| Compound | System | Method | Remark | Result |
|---|---|---|---|---|
| a-HfO$_{2}$ slab with 6.7 surface OH per nm² | reaction [C4H9S]* + HfCpCl3 → Cl* + [C4H9S]Hf(C5H5)Cl2 (HfCpCl3 = trichloro(cyclopentadienyl)hafnium) at a full inhibitor layer of butanethiol (bound by BuSH + OH* → C4H9S* + H2O; 3.3 per nm²), 1.19 nm² supercell, gas pressure 10 Pa | transition-state theory on rev-vdW-DF2//r2SCAN+rVV10 | not checked against measurements; from a constrained structure, not a true saddle; in the adsorbed product the ligand only bridges to the surface; one patch of a glass that a learned potential made; the constraint may raise the top; the products lie above the transition state; with estimated vibrations | log10 of net reaction events per site per second at 150 °C, disregarding competing reactions -1.9; log10 of net reaction events per site per second at 250 °C, disregarding competing reactions -1.9; log10 of net reaction events per site per second at 350 °C, disregarding competing reactions -1.9 |
| bare TiN(100) | hydridodimethylaluminium adsorbed on a full inhibitor layer of aniline (bound by aniline → C6H6N* + ½ H2; 4.5 per nm²), 1.78 nm² cell | r2SCAN+rVV10 | not checked against measurements | adsorption energy of the intact molecule, negative when bound -0.59 eV |
| clean Cu(111) surface | reaction [C8H17O3P]H* + HfCp(NMe2)3 → [C8H17O3P]Hf(C5H5)(NMe2)2* + HNMe2 (HfCp(NMe2)3 = (cyclopentadienyl)tris(dimethylamido)hafnium) at a full inhibitor layer of octylphosphonic acid (bound by OctPO3H2 → PC8H18O3* + ½ H2; 5.4 per nm²), less one molecule per cell,, 1.48 nm² supercell, gas pressure 10 Pa | transition-state theory on r2SCAN+rVV10 | not checked against measurements; a structure isn't fully relaxed; from a constrained structure, not a true saddle; the reference layer relaxed to a lower form; the top may be a constrained point on the way into the layer; with estimated vibrations | Arrhenius activation energy at 250 °C, relative to the adsorbed state 3.63 eV; log10(ν / s⁻¹) of the reaction out of the adsorbed state at 250 °C 12.7; base-10 logarithm of the unimolecular rate constant from the adsorbed state in s⁻¹ at 250 °C -22.2; log10 of the probability of reaction per gas-surface collision at 250 °C -36.6 |
| methylated amorphous SiO2 (a model of SiOCH), with 2.8 Si-CH3 and 1.4 OH per nm², carrying the product of O-H* + Ru(dmpd)2 → O-Ru(dmpd)* + Hdmpd | reaction Ru(dmpd)* + H2 → RuH(dmpd)* + H* (with that H on an atom that held the fragment), 1.45 nm² cell, gas at 10 Pa | transition-state theory on HSE06-D3(BJ)//r2SCAN+rVV10 | not checked against measurements; one patch of a glass that a learned potential made; the precursor's own reaction is doubtful; the slab may have a lower form | base-10 logarithm of the unimolecular rate constant from the adsorbed state in s⁻¹ at 250 °C 4.0 |
| bare W(110) | Mo(CO)6 adsorbed on a full inhibitor layer of (dimethylamino)dimethyl(octyl)silane (bound by SiMe2(nOct)(NMe2) → SiC11H26N* + CH3*; 1.3 per nm²), less one molecule per cell,, 1.48 nm² cell, gas at 10 Pa | transition-state theory on r2SCAN+rVV10 | not checked against measurements; with estimated vibrations | log10 of the equilibrium site occupancy (fraction of sites) by the intact molecule at 250 °C, neglecting reactions -9.0 |
| clean Ru(0001) surface | reaction RuO4 → RuO3* + O* at a full inhibitor layer of 1-hexyne (bound by BuCCH → C6H9* + ½ H2; 6.3 per nm²), less one molecule per cell,, A = 1.57 nm² per cell | optB88-vdW//r2SCAN+rVV10 | not checked against measurements; the inhibitors move aside, over an unknown barrier | reaction energy with the products still adsorbed, referenced to the separated reactants -2.04 eV |
| bare TiSi$_{2}$ (C54) (001) | MoCl5 adsorbed on a full inhibitor layer of 3-hexyne (bound by hexyne → C6H9* + H*; 2.6 per nm²), less one molecule per cell,, A = 1.57 nm² per cell | r2SCAN+rVV10 | not checked against measurements; the slab has a lower form | adsorption energy of the intact molecule, negative when bound -6.09 eV |